Q: What does AM05 give for a neutral missing As atom (next to 3 Ga and 1 In) in In6GaAs2Sb5 (Cm, #8) (relative to the pure elements, supercell of 42 atoms) (remark: doubtful: it includes the strain energy of another functional's geometry)?
A: The formation energy is 1.83 eV.

Task: estimate the DFT-LDA result for a neutral missing Fe atom in Sr3Fe2O4Cl2 (I4/mmm, #139) (relative to the pure elements, supercell of 33 atoms) (remark: doubtful: it includes the strain energy of another functional's geometry).
Answer: formation energy -0.09 eV

Task: estimate the GGA-PBEsol result for neutral Ga on the Rh site (next to 2 Ga, 2 Pt and 8 Rh) in Rh6PtGa (C2/m, #12) (relative to the pure elements, supercell of 32 atoms).
Answer: formation energy -1.03 eV

Task: estimate the r²SCAN result for a neutral interstitial C atom in LaPt2ZnSi (P4/nmm, #129) (relative to the pure elements, supercell of 30 atoms).
Answer: formation energy 1.38 eV